Simulation summary

With transition-state theory on HSE06-D3(BJ)//r2SCAN+rVV10, we obtain for tris(cyclopentadienyl)lanthanum adsorbed on amorphous HfO2 with 6.7 OH per nm² (1.19 nm² cell) (remark: not checked against measurements; one patch of a glass that a learned potential made) an Arrhenius activation energy Ea,des for desorption of the intact molecule, T = 250 °C of 1.74 eV, a log10 of the rate constant for non-dissociative desorption in s⁻¹ at 150 °C of -2.1, a log10 of the rate constant for non-dissociative desorption in s⁻¹ at 250 °C of 1.9, a log10 of the rate constant for non-dissociative desorption in s⁻¹ at 350 °C of 4.6 and a log10 of the rate constant for non-dissociative desorption in s⁻¹ at 450 °C of 6.5.